{"formula": "ordered PbZr₀.₅Ti₀.₅O₃", "sg": "P4mm", "case": "Cl in an interstitial position", "xc": "r²SCAN", "remark": "with one O atom pushed out of its site, with the framework broken", "single-atom chlorine binding energy in the host [eV]": -2.61}
{"formula": "Chevrel-phase NaMo₆Se₈", "case": "(21-31) slab", "xc": "r²SCAN", "surface energy γ [J/m^2]": 0.42}